Calculated properties

SiO$_2$(101) (α-cristobalite, 4.9 single silanols/nm²), band of the O-H stretch of hydrogen-bonded OH bonded to Hf and Si (one mode per cell) at the reacting site before the step O-HfBr3* + NH3 → O-HfBr2(NH2)* + HBr (earlier: HfBr4 binds at O-H and loses Br as HBr), 1.6 nm² supercell / r2SCAN+rVV10 (remark: such values missed their lab check in r2SCAN+rVV10; rough for a hydrogen-bonded group) / Morse-corrected vibrational frequency 3296 cm-1